First-principles data

Compound, Space group, Method, Average DOS within approximately ±0.2 eV of the Fermi level [states/eV per atom], Maximum local spin moment [Bohr magnetons], Largest orbital moment magnitude on any atom [Bohr magnetons]
Hf2TaMn3, R-3m, r2SCAN+SOC, 0.718, 2.359, 0.064